Calculated properties

crystal; case; method; mean bond length from Hf to the ligand's carboxyl O [Å]; mean bond length from Hf to hydroxide [Å]; mean bond length from Hf to water [Å]; number of hydrogen bonds donated to the outer waters; number of hydrogen bonds accepted from the outer waters
[Hf(C3H2O4)(OH)(H2O)5]⁺(aq); "square antiprismatic, singlet, ligand bound by 2 carboxyl O; ligand, in any protonation state: malonate"; B3LYP-D4/C-PCM with 12 explicit outer waters; 2.155; 2.111; 2.276; 10; 5